DFT results

amorphous In-Ga-Zn-O (In:Ga:Zn = 1:1:4), O atom (bonded to 1 Ga and 3 Zn at 1.90 to 2.13 Å), melt-quench model no. 1, without defects by HSE06 on r2SCAN geometries (remark: such values missed their lab check; a learned potential made the glass) -> ¹⁷O C_Q -2.36 MHz
amorphous oxide of Ga and Zn in the atomic ratio 2:1, Ga atom (neighbours O at 1.86, 1.86, 1.95 and 1.98 Å; nearest metal Ga at 2.81 Å; 1.9 Å from the defect) at an O vacancy (charge +1; the missing O was bonded to 3 Ga; nearest metals Ga at 1.8 Å, Ga at 1.9 Å, Ga at 2.7 Å, Ga at 3.4 Å and Zn at 3.4 Å) by LAK on r2SCAN geometries (remark: not checked against measurements; a learned potential made the glass; the isotropic part lacks core polarization; this form is never the stable one in HSE06) -> isotropic hyperfine coupling a_iso of gallium-69 1090 MHz, principal ⁶⁹Ga hyperfine coupling constant of smallest magnitude 1051 MHz, gallium-69 principal hyperfine parameter A of intermediate magnitude 1054 MHz, largest-magnitude ⁶⁹Ga A-tensor principal component 1166 MHz
NiCl2(10-14), reaction Ni(Me2amd)2* → Ni vacancy + Ni(Me2amd)2(g) (Me2amd = N,N'-dimethylacetamidinate) at a top Ni atom (originally bonded to 5 Cl), periodic surface cell, 1.44 nm² in area by RPBE//r2SCAN+rVV10 (remark: not checked against measurements; its electronic state is in doubt) -> desorption energy (E_des) of the etch product 0.05 eV
CN overlayer on ZrSi2(021) (Si termination, c < a < b), slab area 0.92 × 10⁻¹⁴ cm² per cell by r2SCAN+rVV10//rev-vdW-DF2 (remark: not checked against measurements; the surface itself rearranges; lies above a mixture of thinner and denser layers in rev-vdW-DF2) -> average formation energy per adsorbate at a coverage of 7.6 nm⁻², relative to gas-phase CH4, NH3 and H2 2.68 eV, average formation energy per adsorbate at a coverage of 9.8 nm⁻², relative to gas-phase CH4, NH3 and H2 2.76 eV
bare Ir(111), Cl atom (in Cl2In; bonded to In) of reacted InCl3 (split into Cl2In (on Ir) and Cl (on Ir)), coverage 0.98 per nm² by RPBE ΔSCF on r2SCAN+rVV10 geometries (remark: its lab check passed, but had no case like this; other products may be lower; a charge-transfer final state, so the main line may lie higher) -> Cl 2p3/2 core-level binding energy relative to E_F (calibrated against one experimental peak) 197.94 eV
bare Ru(0001), surface Ru atom (bonded to 9 Ru, and to C of the adsorbate; level with the adsorbate-free surface's top heavy atom) beside the adsorbed product of the step ZnEt2 → ZnEt* + Et*, coverage 0.99 per nm² by r2SCAN on r2SCAN+rVV10 geometries (remark: the product may have lower forms) -> ground-state partial charge on Ru from Bader analysis 0.10 e, atoms-in-molecules (AIM) charge on Ru with the core vacancy present and its charge counted -0.20 e
CuAu-I AlAs2Ga, substitutional Si impurity at the Ga site, atomically ordered alloy, growth limit most favourable to defect formation, silicon and gallium chemical potentials of 0 and -0.66 eV, respectively, measured from the elements by r2SCAN with HSE06 band edges + a hydrogenic model with r2SCAN's band mass (remark: not checked against measurements) -> energy of formation for net charge 0 with the electron chemical potential at the VBM 1.29 eV
elementary step MoOCl4* + B* → MoOCl3* + BCl* on Mo(110) by harmonic transition-state theory on r2SCAN+rVV10//rev-vdW-DF2 (remark: the same calculation in rev-vdW-DF2 missed its lab check on barriers; the barrier may be far too high, as the path may not begin at the reactant's lowest pose) -> log10 of the forward rate coefficient in s⁻¹ per surface site at 200 °C, for unit coverages of the reactants 3.2, log10 of the forward rate coefficient in s⁻¹ per surface site at 300 °C, for unit coverages of the reactants 4.9, log10 of the forward rate coefficient in s⁻¹ per surface site at 400 °C, for unit coverages of the reactants 6.1, log10 of the reverse rate constant in s⁻¹ at 300 °C, per site at unit coverages 2.2
gaseous OsS, name: osmium monosulfide by ωB97X-D3(BJ) -> Os Hirshfeld charge 0.19 e, S Hirshfeld charge -0.19 e, unpaired spin population on osmium from Hirshfeld analysis 3.25, unpaired spin population on sulfur from Hirshfeld analysis 0.75
isolated Al⁰–Fe⁰ atom pair, lowest electronic state found, head-on collision, vs. center-of-mass energy by scalar-relativistic LDA (remark: not checked against measurements) -> classical turning point at 1000 eV 0.4371 angstrom, classical turning point at 3000 eV 0.2893 angstrom
polar orthorhombic (Pca21) HfO2 with Al on 18.8% of the cation sites and compensating vacancies on 4.69% of the O sites, stress-free, one quasi-random Hf26Al6O61 cell, uniform polarization reversal with oxygen crossing the cation planes, through Pbcm by PBEsol (remark: not checked against measurements; the polar phase is strongly distorted) -> energy barrier to polarisation reversal, ΔE_b 152.2 meV per formula unit, energy of the polarization-reversed state with respect to the starting state, for a fixed dopant arrangement -13.5 meV per formula unit, half of the polarisation reversal 2P_s along the c-axis 84.0 μC/cm²
hydroxylated anatase TiO2(001) slab with 4.7 terminally bound OH per nm² of surface, N atom (in C6H18N3Ti; bonded to 2 C and Ti; one of 3 alike) of the adsorbed product of the step O-H* + Ti(NMe2)4 → O-Ti(NMe2)3* + HNMe2, adsorbed at a surface density of 0.78 × 10¹⁴ per cm² by HSE06 ΔSCF on r2SCAN+rVV10 geometries (remark: its lab check passed, but had no case like this; the real surface's full reconstruction is left out; the product may have lower forms) -> N 1s binding energy (referenced to the vacuum level of the adsorbate-free surface, calibrated to one measured line) 403.12 eV
reaction cyclo[CH2CH2CHCHCH]* → CpH* + H* on Si-terminated C49-TiSi2(021) (axes a < c < b) by rev-vdW-DF2 -> length of the breaking C-H bond in the transition state 1.83 angstrom, magnitude of the imaginary frequency at the transition state in the rigid-slab approximation 414 cm^-1, net Bader charge of the adsorbate at the transition state -0.85 e, zero-point energy correction to the forward activation energy -0.19 eV
the gas-phase reaction V(OiPr)4 + H2O → V(OH)(OiPr)3 + iPrOH by PBE0-D3(BJ) (remark: not checked against measurements; the saddle lies below the separated products; the barrier from the reactants' complex may be much higher) -> apparent enthalpy barrier of the single step at 298 K, relative to infinitely separated reactants 16.1 kJ/mol, single-step activation entropy from isolated reactants at T = 298 K, p = 1 bar -166 J/(mol K)
Pca2_1 Hf0.5Zr0.5O2:(Al,Ga) with 3.12% Al and 3.12% Ga on the cation sublattice and 1.56% charge-compensating V_O on the O sublattice, 0 GPa, Hf15Zr15AlGaO63 quasirandom supercell, single configuration by r2SCAN (remark: not checked against measurements) -> Hill average of the bulk modulus, K_H 196 GPa, Hill average of the shear modulus, μ_H 90 GPa
near-interfacial V_O defect with one N atom added, a-HfO2 on a-In2O3, depth in a-In2O3 = 2.4 Å, relative to interface 1 by HSE06 (remark: one site in one model; a metastable level; the glass itself may hold the carrier; includes a wider rearrangement of the stack; this method missed its lab check) -> +3/+2 trap level above the valence band edge of amorphous In2O3 1.53 eV, 0/-1 trap level above the valence band edge of amorphous In2O3 1.89 eV
CSi [F-43m], (111) coherent twin boundary, rotation-type twin, free-carrier density 2×10²⁰ h⁺/cm³ by PBEsol on r2SCAN geometries (remark: not checked against measurements) -> planar fault energy -14.8 mJ/m²
isolated slab with 8 metal-atom layers built from bulk ferroelectric Pca21 HfO2 in the (101) orientation, polar along c, each face carrying 3 × 2 F in place of 3 O per 36 Å² by r2SCAN+rVV10 (remark: not checked against measurements; it may have no barrier to the lower form; only metastable) -> avg. cation Bader charge, cation layer no. 7 from positive polar face 2.69 e, avg. cation Bader charge, cation layer no. 8 from positive polar face 2.74 e
gas-phase dissociation GaH2(NHtBu)⁺ → GaH(NHtBu) + H⁺ by ωB97M-V//ωB97X-D3(BJ) (remark: not checked against measurements) -> fragmentation energy at 0 K 8.79 eV
Ta(CH3)3Cl2* + SiCl3* → Ta(CH3)3Cl* + SiCl4* on TaSi2(10-12) (Si termination) by harmonic transition-state theory on optB88-vdW//rev-vdW-DF2 (remark: the same calculation in rev-vdW-DF2 missed its lab check on barriers) -> log10 of the forward rate coefficient in s⁻¹ per surface site at 200 °C, for unit coverages of the reactants -4.4, log10 of the forward rate coefficient in s⁻¹ per surface site at 300 °C, for unit coverages of the reactants -1.3, log10 of the forward rate coefficient in s⁻¹ per surface site at 400 °C, for unit coverages of the reactants 0.8, log10 of the reverse rate constant in s⁻¹ at 300 °C, per site at unit coverages 3.6
one Bi atom on a perfect, vacancy-free 1T-SnS2 ML sheet (freestanding), relaxed adsorbed position, 48 atoms per periodic cell of the sheet by r2SCAN+rVV10 (remark: the spin state depends on the k-mesh) -> E_HOMO vs. vacuum level on the side with the atom -5.29 eV, energy of the lowest unoccupied state referenced to the atom-side vacuum level -5.19 eV
Zn [P63/mmc] by r2SCAN+rVV10 -> E_coh per atom 1.69 eV atom⁻¹; vs lab value: Zn (hcp, P63/mmc): cohesive energy = 130.5 kJ/mol (atomization enthalpy at 298 K)
vapor-phase SiH2 insertion into a bond of Ta(CH3)3Cl2 producing Ta(SiH2CH3)(CH3)2Cl2 by transition-state theory with Eckart tunneling on r2SCAN-D4//ωB97X-D3(BJ) (remark: the same calculation in ωB97M-V missed its lab check on rates; a lower saddle may exist; may be far slower at low pressure) -> base-10 logarithm of the limiting high-pressure rate constant k_∞ in cm³ molecule⁻¹ s⁻¹ at 100 °C -15.4, base-10 logarithm of the limiting high-pressure rate constant k_∞ in cm³ molecule⁻¹ s⁻¹ at 200 °C -14.9, base-10 logarithm of the limiting high-pressure rate constant k_∞ in cm³ molecule⁻¹ s⁻¹ at 300 °C -14.6, base-10 logarithm of the limiting high-pressure rate constant k_∞ in cm³ molecule⁻¹ s⁻¹ at 400 °C -14.3
short-circuited thin-film capacitor of (001)-oriented P4mm BaTiO3 contacted by the SrO planes of two SrRuO3(001) electrodes, t_FE = 17 cation layers, TiO2-terminated, film strain ε_xx = ε_yy = -2.2%, cubic perovskite SrRuO3 strained to the FE lattice, sharp interfaces, single domain by RPBE on r2SCAN+rVV10 geometries (remark: the same calculation in r2SCAN+rVV10 missed its lab check; sensitive to spin; a band edge is near the Fermi level in r2SCAN+rVV10, so carriers may spill into the film; includes any change in the interface's bonding) -> change in electron barrier height on polarisation reversal (pointing away from the electrode minus towards it) 1.17 eV
Gd-doped, O-deficient tetragonal Hf0.5Zr0.5O2 (P42/nmc) with Gd on 6.25% of cation sites and compensating vacancies on 1.56% of O sites, epitaxial constraint: polar phase (001), biaxial strain +3%, orientation of lowest energy for this phase, 1 SQS, Hf15Zr15Gd2O63 by r2SCAN+rVV10 (remark: the tetragonal cell is distorted, and is tetragonal only on average) -> average Born effective charge of Gd 3.99 e, average Born effective charge of Hf 5.13 e, average Born effective charge of Zr 5.25 e, average Born effective charge of O -2.60 e
gaseous SiH2ClI, name: chloroiodosilane by ωB97M-V//ωB97X-D3(BJ) -> Si 3p contribution to the orbital occupied by the extra electron at the optimized anion geometry 40 %, I 5p contribution to the orbital occupied by the extra electron at the optimized anion geometry 24 %, Si 3s contribution to the orbital occupied by the extra electron at the optimized anion geometry 18 %, Cl 3p contribution to the orbital occupied by the extra electron at the optimized anion geometry 12 %, r.m.s. radius of the attached electron's orbital in the geometry-optimised anion 2.2 angstrom
amorphous In-Ga-Zn-O (In:Ga:Zn = 5:1:3), O atom (bonded to 2 In and 2 Zn at 1.86 to 2.28 Å), melt-quench model no. 1, without defects by r2SCAN (remark: such values missed their lab check; a learned potential made the glass) -> ¹⁷O C_Q 3.41 MHz, asymmetry η_Q of the quadrupole coupling tensor 0.45
interstitial H in amorphous Ga-Zn oxide (Ga:Zn = 1:5), 150-atom sample no. 1 by HISS (remark: a learned potential made the glass; not checked against measurements) -> E_CBM − ε(+1/-1) for the lowest-energy site at each q (hydride only at q = -1) -0.08 eV, thermodynamic (+1/-1) level measured downwards from the conduction band minimum, with the site optimized separately for each charge state -0.02 eV
CH3CHO adsorbate on RuAl(100), Al-terminated by detailed balance with unit sticking on r2SCAN+rVV10//rev-vdW-DF2 (remark: the same calculation in rev-vdW-DF2 missed its lab check on binding energies) -> desorption rate constant at 200 °C, log10(k/s⁻¹) 1.2, desorption rate constant at 300 °C, log10(k/s⁻¹) 4.0, desorption rate constant at 400 °C, log10(k/s⁻¹) 6.0
SiBr2I2(a) → SiBr2I(a) + I(a) on the Si-terminated (112) face of the tetragonal polymorph of MoSi2 by harmonic transition-state theory on rev-vdW-DF2 (remark: this method missed its lab check on barriers) -> log10 of the reverse rate constant in s⁻¹ at 300 °C, per site at unit coverages 3.9, log10 of the reactive sticking coefficient at 300 °C 0.0
alpha-GaN, S-N pair (S_N–N_i), charge 0, atom: S with 1 N at 1.64 Å and 2 Ga at 2.15 to 2.16 Å, part of the defect by HSE06 ΔSCF on r2SCAN geometries (remark: such values missed their lab check, which had only other elements) -> S 2p core-level shift with respect to S_N in the +1 charge state -0.59 eV
aqueous oxidation of the Si-H bond of SiH(SiH3)2-H (a cluster model of silicon) by H2O2 with F⁻, 3 additional explicit water molecules, 1 M preassociated etchant, stepwise oxidation by DLPNO-CCSD(T)/CBS//B3LYP-D4 plus ωB97M-V/SMD solvation (remark: this method missed its lab check) -> G(reactant complex) − G(separated reactants) at 25 °C 24.5 kJ/mol, Gibbs free energy of the first transition state (Si-F bond formation) relative to the separated reactants at 25 °C 70.7 kJ/mol, Gibbs energy of the addition intermediate at 25 °C measured from the isolated reactants 61.2 kJ/mol, Gibbs free energy of TS2 (H–O formation, Si–H and O–O cleavage, H transfer) relative to the separated reactants at 25 °C 120.1 kJ/mol, ΔG_PC relative to isolated reactants (T = 25 °C) -395.9 kJ/mol